When ordered Nb3As0.75P0.25 (space group No. 202) is calculated with PBEsol, the formation enthalpy is -0.44 eV/atom.